First-principles data

1. La2PtAl in Amm2: r²SCAN computed band gap 0.00 eV
2. intermetallic YScAg₄ in C2/m, +1.5% biaxial strain in (010), no Poisson relaxation: SevenNet-0 (machine-learned potential) (remark: without LO-TO splitting) highest-frequency Γ mode without LO–TO splitting 193 1/cm
3. SrPd₂SiSb in I4mm: r²SCAN (remark: without LO-TO splitting) highest-frequency Γ mode without LO–TO splitting 275 1/cm
4. InAl3Ga2N6 in Cm, +3% biaxial strain in the (001) plane, other dimensions held: r²SCAN static k value 10.5